With r2SCAN meta-GGA, we obtain for CdBi (R-3m) a ρ_calc of 7.33 g/cm³, a cohesive energy (E_coh) of 1.59 eV per atom and a DOS(E_F) of 0.21 per eV per atom.
Calculations on CuFeS2 (P-42m) with r2SCAN meta-GGA yield a ρ_calc of 4.13 g/cm³ and a cohesive energy (E_coh) of 4.09 eV per atom. In the lab, CuFeS2 (I-42d) shows a density of 4.2 g/cm³.
Calculations on Fe₃Y (R-3m) with r2SCAN meta-GGA yield a ρ_calc of 6.74 g/cm³, an E_compound − E_competing phases of 28 meV per atom, a cohesive energy (E_coh) of 4.52 eV per atom and a DOS(E_F) of 0.58 per eV per atom.
With DFT (PBE), we obtain for Cu5In4S9 (C2) a ρ_calc of 4.60 g/cm³, an E_compound − E_competing phases of -2 meV per atom, a cohesive energy (E_coh) of 3.49 eV per atom and a DOS(E_F) of 0.33 per eV per atom.
With r2SCAN meta-GGA, we obtain for TiRuTe (F-43m) a ρ_calc of 8.08 g/cm³, an E_compound − E_competing phases of 41 meV per atom and a cohesive energy (E_coh) of 5.10 eV per atom.
Calculations on Hg3ICl (I4mm) with rev-vdW-DF2 yield a ρ_calc of 6.71 g/cm³ and an E_compound − E_competing phases of 90 meV per atom.
Calculations on η-Mn₃N₂ (I4/mmm) with r2SCAN meta-GGA yield a ρ_calc of 6.05 g/cm³, an E_compound − E_competing phases of -71 meV per atom, a cohesive energy (E_coh) of 4.44 eV per atom and a DOS(E_F) of 0.28 per eV per atom.
Calculations on CuF₆FeK₂ (Fm-3m) with r2SCAN+U yield a ρ_calc of 3.75 g/cm³ and an E_compound − E_competing phases of 58 meV per atom.
Calculations on Cl₃CsRh (Pm-3m) with r2SCAN+rVV10 yield a ρ_calc of 4.74 g/cm³, an E_compound − E_competing phases of 151 meV per atom, a cohesive energy (E_coh) of 3.46 eV per atom and a DOS(E_F) of 0.13 per eV per atom.
With r2SCAN meta-GGA, we obtain for GdN (P6₃/mmc) a ρ_calc of 9.18 g/cm³, an E_compound − E_competing phases of 117 meV per atom, a cohesive energy (E_coh) of 6.07 eV per atom and a DOS(E_F) of 0.02 per eV per atom. Experimentally, GdN (NaCl type, Fm-3m) has a density of 9.1 g/cm³.
With r2SCAN meta-GGA, we obtain for HO₄V₂ (Pm) a ρ_calc of 4.47 g/cm³, an E_compound − E_competing phases of 17 meV per atom, a cohesive energy (E_coh) of 5.60 eV per atom and a DOS(E_F) of 0.32 per eV per atom.
With vdW-DF3-opt2, we obtain for Ga₂S₄Sr (I-4) a ρ_calc of 3.54 g/cm³ and an E_compound − E_competing phases of 58 meV per atom.
Calculations on GdLiSn₂ (Cmcm) with DFT (PBE) yield a ρ_calc of 6.92 g/cm³, an E_compound − E_competing phases of 64 meV per atom, a cohesive energy (E_coh) of 3.41 eV per atom and a DOS(E_F) of 0.59 per eV per atom.
Calculations on GdSSe (Cmce) with r2SCAN+D3 yield a ρ_calc of 6.11 g/cm³ and an E_compound − E_competing phases of 101 meV per atom.
Calculations on inverse Heusler CoFe₂Ge with DFT (PBE) yield a ρ_calc of 8.66 g/cm³, an E_compound − E_competing phases of -24 meV per atom, a cohesive energy (E_coh) of 4.79 eV per atom and a DOS(E_F) of 0.45 per eV per atom.
With r2SCAN meta-GGA, we obtain for MgAg3Al2 (P-3m1) (no spin) a ρ_calc of 6.71 g/cm³, a cohesive energy (E_coh) of 3.00 eV per atom and a DOS(E_F) of 0.19 per eV per atom.
Calculations on AsCZr₂ (R-3m) with r2SCAN meta-GGA yield a ρ_calc of 6.80 g/cm³, an E_compound − E_competing phases of 63 meV per atom, a cohesive energy (E_coh) of 6.57 eV per atom and a DOS(E_F) of 0.36 per eV per atom.
Calculations on CaLaZn₂ (Fm-3m) with r2SCAN meta-GGA yield a ρ_calc of 5.06 g/cm³, an E_compound − E_competing phases of -22 meV per atom, a cohesive energy (E_coh) of 2.56 eV per atom and a DOS(E_F) of 0.75 per eV per atom.
With r2SCAN meta-GGA, we obtain for ClLuO (R-3m) a ρ_calc of 6.65 g/cm³, an E_compound − E_competing phases of -94 meV per atom and a cohesive energy (E_coh) of 6.21 eV per atom.
Calculations on MoRe₂Se₄ (P-1) with r2SCAN+rVV10 yield a ρ_calc of 8.81 g/cm³ and a cohesive energy (E_coh) of 5.24 eV per atom.
Calculations on GeRh₇ (P-6m2) with r2SCAN meta-GGA yield a ρ_calc of 11.95 g/cm³, a cohesive energy (E_coh) of 5.35 eV per atom and a DOS(E_F) of 0.919 per eV per atom.
With DFT (PBE), we obtain for Ti3Ru3SiP2 (P-62m) a ρ_calc of 7.06 g/cm³, an E_compound − E_competing phases of 5 meV per atom, a cohesive energy (E_coh) of 6.29 eV per atom and a DOS(E_F) of 0.69 per eV per atom.
Calculations on Ba3In2S5Cl2 (Amm2) with r2SCAN+rVV10 yield a ρ_calc of 4.26 g/cm³ and a cohesive energy (E_coh) of 4.42 eV per atom.
With r2SCAN meta-GGA, we obtain for MgPd3HgIn (P3m1) a ρ_calc of 10.80 g/cm³, an E_compound − E_competing phases of 20 meV per atom, a cohesive energy (E_coh) of 3.35 eV per atom and a DOS(E_F) of 0.36 per eV per atom.